1. rhombohedral BaPdCuGa in R3m: PBEsol density of states within about 0.2 eV of the Fermi level 0.615 states/eV per atom, mean Fermi velocity 5.013 10⁵ m/s
2. monoclinic InGa$_4$NAs$_4$ in Cm, neutral As-on-Ga antisite defect (site 4 of 4), 30-atom supercell: GAM (remark: doubtful: the k-mesh, or the interpolation on it, may be too coarse) net spin moment of the cell 0.222 μB, largest spin moment on one atom 0.022 μB
3. orthorhombic InGa$_2$As$_2$Sb(100) slab in Imm2, film thickness 4.2 Å: HSE06 ionization potential 5.43 eV
4. tetragonal Tl$_2$MnCl$_2$Br$_4$ in I4/mmm: r2SCAN+rVV10 (remark: doubtful) hole mass (harmonic mean over directions) 1.149 m_e
5. tetragonal Zr$_4$Ir$_4$FeCoNi$_2$Al$_4$ in I-42m: r²SCAN magnetic moment 0.14 μB/atom
6. monoclinic HfMoPt$_4$Si$_6$ in Pm, neutral Si-site vacancy (next to 2 Hf, 4 Pt and 2 Si), 24-atom supercell: r²SCAN density of states within about 0.4 eV of the Fermi level 0.276 states/eV per atom
7. rhombohedral Sc$_2$InS in R-3m: PBEsol density of states within about 0.2 eV of the Fermi level 0.481 states/eV per atom, mean Fermi velocity 4.254 10⁵ m/s, shear modulus (Hill average) 46.52 GPa, Young's modulus (Hill average) 117.5 GPa, elastic constant C11 142.8 GPa, elastic constant C12 35.55 GPa
8. rhombohedral HfSeH$_2$ in R-3m, nanosheet, 1 ML: MACE-MPA-0+D3(BJ) (machine-learned potential) cleavage energy 0.68 J/m2
9. tetragonal Ag$_3$Cu$_2$ in P4/nmm: PBEsol (remark: without LO-TO splitting) highest zone-center phonon 236 cm-1
10. tetragonal Ta$_4$GaB in P4/mcc: PBEsol elastic constant C33 385.3 GPa, elastic constant C44 166.0 GPa, Poisson's ratio (Hill average) 0.240, longitudinal speed of sound in a polycrystal 5.268 km/s, transverse speed of sound in a polycrystal 3.082 km/s, elastic Debye temperature 413.2 K
11. tetragonal Y$_2$TiNbSi$_2$ in P-4m2, neutral Ti-site vacancy, vs. pure elements, 24 atoms/cell: PET-OMat-S (machine-learned potential) formation energy 2.61 eV
12. NiBiSe in P213, neutral Se-on-Bi antisite, 24-atom cell, from the pure elements: r²SCAN formation energy 0.24 eV
13. PdCu3 in I4/mmm, (100) surface, 9.2 Å film: r2SCAN+SOC work function 4.71 eV
14. rhombohedral CsPrS$_2$ in R-3m: HSE06 magnetic moment 0.50 μB/atom
15. tetragonal BaCuPS$_4$(100) slab in I-4, film thickness 13.5 Å: PBEsol electron affinity 2.85 eV
16. tetragonal Sc$_5$GaTe$_4$ in I4/m, neutral Sc-site vacancy (next to 1 Ga and 5 Te), 30-atom supercell: r²SCAN density of states within about 0.4 eV of the Fermi level 0.394 states/eV per atom
17. tetragonal V$_2$Sn(110) slab in I4/mmm, film thickness 4.6 Å: LDA work function 4.70 eV
18. CsCOF3 in P21/c, N substituting for O, 1 in 4: r2SCAN+D4 substitution energy 5.18 eV
19. orthorhombic SrMgAgAl$_2$ in Imm2, neutral Al-site vacancy (5-fold site), 25-atom supercell: r2SCAN+D3(BJ) density of states within about 0.4 eV of the Fermi level 0.483 states/eV per atom
20. monoclinic NbWS$_2$Te$_2$ in Cm, nanosheet, 1 ML: TM (remark: doubtful) work function 4.95 eV
21. hexagonal Ca$_3$RhGa$_3$Ge$_2$(10-10) slab in P-62m, film thickness 5.9 Å: r²SCAN calculated band gap 0.00 eV
22. tetragonal AuAg$_2$S$_2$(101) slab in I4/mmm, film thickness 10.8 Å: HSE06 (remark: doubtful: it includes the strain energy of another functional's geometry) surface energy 0.32 J/m2
23. CePd2Al8 in C2/m: MGGAC magnetic moment 0.09 μB/atom
24. orthorhombic Sr$_2$SnO$_4$ in Pbam, neutral Sn-site vacancy, 28-atom supercell: LDA net spin moment of the cell 4 μB, largest spin moment on one atom 0.651 μB
25. monoclinic Ta$_3$Ir$_2$PdGaAlIn in Pm: PET-OMAD-S (machine-learned potential) formation energy -0.47 eV/atom
26. tetragonal Ti$_4$Fe$_5$Ga(110) slab in P4/mmm, film thickness 8.2 Å: PBEsol surface energy 2.66 J/m2
27. cubic YbCu$_4$Cd in F-43m, neutral Yb-on-Cd antisite defect, 24-atom supercell: r²SCAN mean outward shift of the defect site's first shell of neighbours 0.022 Å, largest shift of a host atom 0.077 Å
28. Ta2NbW3 in Cmmm, (010) surface, 20.4 Å film: r²SCAN density of states within about 0.2 eV of the Fermi level 0.773 states/eV per atom
29. hexagonal Nb$_4$InC$_2$Bi in P-6m2: MACE-MPA-0 (machine-learned potential) elastic constant C44 56.36 GPa, Poisson's ratio (Hill average) 0.317, longitudinal speed of sound in a polycrystal 5.052 km/s, transverse speed of sound in a polycrystal 2.614 km/s, elastic Debye temperature 343.0 K
30. cubic ScTi$_3$Co$_{16}$Au$_4$ in P-43m: PBEsol formation energy -0.17 eV/atom
31. orthorhombic GdCoPb$_2$Si in Fmm2: PBEsol Poisson's ratio (Hill average) 0.326, longitudinal speed of sound in a polycrystal 3.487 km/s, transverse speed of sound in a polycrystal 1.773 km/s, elastic Debye temperature 212.3 K
32. NiO$_2$, nanosheet: rev-vdW-DF2 ionization potential 8.42 eV